Computed values

S solute atom in the Σ9 (114)/[11̄0] symmetric tilt GB of face-centred cubic Rh, 1 solute atom per 1.23 nm²
functional: r²SCAN
remark: not checked against measurements; the host has moments that may be an artifact; the fracture surfaces are metastable
surface segregation energy from a substitutional site in bulk Rh, solute left at its as-cleaved site (negative if bound): -2.90 eV